Computed values

Q: What does r2SCAN meta-GGA give for Zn$_\text{Co}$ in D019 MoCo$_3$ (1 out of 18) (remark: doubtful)?
A: The substitution energy is 0.4 eV.

Task: estimate the HSE06 hybrid DFT result for Zn$_\text{Al}$ (site 3 of 4) in Ti$_2$TaAl$_9$ in No. 2 (1 out of 18).
Answer: substitution energy 0.6 eV

Q: What does r²SCAN+D3(BJ)-ATM give for B$_\text{Al}$ (site 2 of 2) in Sc$_2$InAl$_3$N$_6$ in No. 164 (1 out of 12)?
A: The substitution energy is 4.6 eV.

Task: estimate the HSE06 hybrid DFT result for K$_\text{Ba}$ in BaI$_2$O$_6$ in No. 15 (1 out of 4) (remark: doubtful: it includes the strain energy of another functional's geometry).
Answer: substitution energy 6.2 eV

Task: estimate the r2SCAN meta-GGA result for P substituting for Se (site 1 of 7) in Cd5Zn2Se7 in Cm (1 in 21).
Answer: substitution energy 2.2 eV

Task: estimate the PET-OMat-S (machine-learned potential) result for Cd$_\text{Cu}$ in ZrAuCu in No. 187 (1 out of 12).
Answer: substitution energy 0.3 eV

Task: estimate the HSE06 hybrid DFT result for Sn$_\text{Bi}$ in Sr$_4$PBiO in No. 107 (1 out of 5) (remark: doubtful: it includes the strain energy of another functional's geometry).
Answer: substitution energy 1.9 eV

Q: What does r2SCAN meta-GGA give for Mg$_\text{Ag}$ in PtPd$_9$Ag$_2$ in No. 123 (1 out of 4)?
A: The substitution energy is -1.9 eV.